[ωB97M-V//ωB97X-D3(BJ)] loss of CO from Mo(C6H6)(CO)3 to give Mo(C6H6)(CO)2 in the gas phase (remark: not checked against measurements): bond dissociation energy at 0 K = 2.05 eV
[PBE0-D3(BJ)//ωB97X-D3(BJ)] the gas-phase dissociation ZrF2(OH) → ZrF2 + OH (remark: not checked against measurements; a ground state's spin is unsure): bond dissociation energy at 0 K = 5.59 eV
[r²SCAN-D4//ωB97X-D3(BJ)] the gas-phase dissociation Zr(vinyl)Cl3 → ZrCl3 + C2H3 (remark: not checked against measurements): bond dissociation energy at 0 K = 3.22 eV
[PBE0-D3(BJ)//ωB97X-D3(BJ)] gas-phase AsCl2 fragmenting into AsCl and atomic chlorine (remark: not checked against measurements): bond dissociation energy at 0 K = 3.21 eV
[r²SCAN-D4//ωB97X-D3(BJ)] gas-phase dissociation SiCl2(OiPr) → SiCl2 + OiPr (remark: not checked against measurements): bond dissociation energy at 0 K = 3.22 eV
[CCSD(T)//ωB97X-D3(BJ)] gas-phase LaCl2I fragmenting into LaClI and atomic chlorine (remark: not checked against measurements): bond dissociation energy at 0 K = 5.27 eV
[PBE0-D3(BJ)//ωB97X-D3(BJ)] gas-phase AsH2(OH) fragmenting into AsH(OH) and atomic hydrogen (remark: not checked against measurements): bond dissociation energy at 0 K = 2.83 eV
[PBE0-D3(BJ)//ωB97X-D3(BJ)] gas-phase MoOCl(OH) fragmenting into MoCl(OH) and atomic oxygen (remark: not checked against measurements): bond dissociation energy at 0 K = 6.49 eV
[PBE0-D3(BJ)//ωB97X-D3(BJ)] the gas-phase dissociation InBr → In + Br (remark: not checked against measurements): bond dissociation energy at 0 K = 3.86 eV
[ωB97M-V//ωB97X-D3(BJ)] gas-phase TaI3 fragmenting into TaI2 and atomic iodine (remark: not checked against measurements; a ground state's spin is unsure): bond dissociation energy at 0 K = 3.31 eV
[B2GP-PLYP-D3(BJ)//ωB97X-D3(BJ)] the gas-phase dissociation ClOF → ClO + F (remark: not checked against measurements): bond dissociation energy at 0 K = 1.52 eV
[B2GP-PLYP-D3(BJ)//ωB97X-D3(BJ)] loss of CO from Ni(CO)3(PH3) to give Ni(CO)2(PH3) in the gas phase (remark: not checked against measurements): bond dissociation energy at 0 K = 1.73 eV
[r²SCAN-D4//ωB97X-D3(BJ)] the gas-phase dissociation NbCl5(NH3) → NbCl4(NH3) + Cl (remark: not checked against measurements): bond dissociation energy at 0 K = 3.21 eV
[CCSD(T)//ωB97X-D3(BJ)] gas-phase IrH2Cl2 fragmenting into IrHCl2 and atomic hydrogen (remark: not checked against measurements): bond dissociation energy at 0 K = 2.73 eV
[B2GP-PLYP-D3(BJ)//ωB97X-D3(BJ)] gas-phase dissociation MoCl4(NCMe)2 → MoCl3(NCMe)2 + Cl, NCMe: acetonitrile (remark: not checked against measurements): bond dissociation energy at 0 K = 2.96 eV
[PBE0-D3(BJ)//ωB97X-D3(BJ)] gas-phase dissociation AlMe(OMe) → Al(OMe) + CH3 (remark: not checked against measurements): bond dissociation energy at 0 K = 1.47 eV
[B2GP-PLYP-D3(BJ)//ωB97X-D3(BJ)] Ga(OH) → Ga + OH (gas phase) (remark: not checked against measurements): bond dissociation energy at 0 K = 4.70 eV
[PBE0-D3(BJ)//ωB97X-D3(BJ)] loss of CO from W(CO)2(NO) to give W(CO)(NO) in the gas phase (remark: not checked against measurements): bond dissociation energy at 0 K = 2.19 eV
[r²SCAN-D4//ωB97X-D3(BJ)] gas-phase dissociation ScCl2(OiPr) → ScCl2 + OiPr (remark: not checked against measurements): bond dissociation energy at 0 K = 5.08 eV
[r²SCAN-D4//ωB97X-D3(BJ)] F atom loss from gas-phase CF3CF=CHF to form CHFCFCF2, parent molecule: (Z)-1,2,3,3,3-pentafluoropropene (remark: not checked against measurements): bond dissociation energy at 0 K = 4.81 eV
[r²SCAN-D4//ωB97X-D3(BJ)] the gas-phase dissociation ZrClBr2 → ZrClBr + Br (remark: not checked against measurements): bond dissociation energy at 0 K = 4.63 eV
[B2GP-PLYP-D3(BJ)//ωB97X-D3(BJ)] gas-phase ZrCl3Br fragmenting into ZrCl2Br and atomic chlorine (remark: not checked against measurements): bond dissociation energy at 0 K = 4.94 eV
[PBE0-D3(BJ)//ωB97X-D3(BJ)] gas-phase dissociation MoCp2(OMe)2 → MoCp(OMe)2 + Cp (remark: not checked against measurements): bond dissociation energy at 0 K = 2.26 eV
[ωB97M-V//ωB97X-D3(BJ)] gas-phase dissociation B(OiPr)2 → B(OiPr) + OiPr (remark: not checked against measurements): bond dissociation energy at 0 K = 3.53 eV